compound  symmetry  system  method  remark  result
baddeleyite-type HfO₂  -  C_O–C_O center, charge +1, at a 3-fold site of O, C1 symmetry, local vibrational mode: the only one, mainly a stretch of C-C  r2SCAN  its lab check passed, but had no case like this  ¹²C→¹³C isotope shift of the harmonic frequency with both defect C atoms substituted -64.3 cm-1
diamond cubic Si  Fd-3m  N on Si's site next to Te on Si's site, charge +1, C3v symmetry, local vibrational mode: the only one, 2-fold degenerate  r2SCAN  -  harmonic ¹⁴N → ¹⁵N isotope shift for the defect N atom -17.7 cm-1
theta-Al₂O₃  C2/m  Vac_O–Hᵢ center, charge -1, at a 3-fold site of O, Cs symmetry, local vibrational mode: the 2nd highest of 3  r2SCAN  -  Δω_harm (H→D at the defect) -467.8 cm-1; harmonic H/D frequency ratio with the defect's H replaced by D 1.382
4H-SiC  P63mc  B on Si's site next to C on Si's site, 4H polytype, charge +1, C1 symmetry, local vibrational mode: the highest of 5 found about its light atoms, mainly a stretch of C-C  r2SCAN  the structure may be metastable in r2SCAN; the structure changed as it relaxed; further local modes may be missing  change in harmonic wavenumber when the defect's carbon-12 atom is replaced by carbon-13 -20.7 cm-1; harmonic frequency shift on substituting ¹³C for ¹²C at a neighbouring site 1.50 Å from the defect C atom -15.6 cm-1
alpha-quartz SiO₂  P3₂21  C_Si–F_O center, charge 0, C1 symmetry, local vibrational mode: the 3rd highest of 4, in a phonon gap  r2SCAN  its lab check passed, but had no case like this; may lie within the host's longitudinal optical band  change in harmonic wavenumber when the defect's carbon-12 atom is replaced by carbon-13 -4.2 cm-1
β-Ga₂O₃  C2/m  C_O–Hf_Ga center, charge -1, at a 6-fold site of Ga and a 4-fold site of O, C1 symmetry, local vibrational mode: the only one, mainly a stretch of Ga-C  r2SCAN  its lab check passed, but had no case like this  change in harmonic wavenumber when the defect's carbon-12 atom is replaced by carbon-13 -32.3 cm-1
β-Si₃N₄  -  C_Si–Hᵢ center, charge +1, C1 symmetry, local vibrational mode: the 4th highest of 5, shared by the defect's C and H  r2SCAN  -  change in harmonic wavenumber when the defect's carbon-12 atom is replaced by carbon-13 -22.2 cm-1
wurtzite GaN  -  Ca_Ga–Hᵢ center, charge 0, Cs symmetry, local vibrational mode: the 4th highest of 4, mostly of atoms other than the defect's H, in a phonon gap  r2SCAN  its lab check passed, but had no case like this  Δω_harm (H→D at the defect) -11.1 cm-1; harmonic H/D frequency ratio with the defect's H replaced by D 1.022; harmonic wavenumber shift Δν for ¹⁵N-for-¹⁴N substitution at one nitrogen atom 1.02 Å from the defect's hydrogen -11.6 cm-1